First-principles data

At the PBEsol level, tetragonal CaRu<sub>2</sub>BGe<sub>2</sub> [P4/mmm] shows a density of 7.091 g/cm³, a mean distance to the nearest neighbour of 2.312 Å, a lattice constant a of 4.128 Å, a lattice constant c of 5.475 Å and a mean distance from the Ca site to its 2 nearest neighbours of 2.737 Å.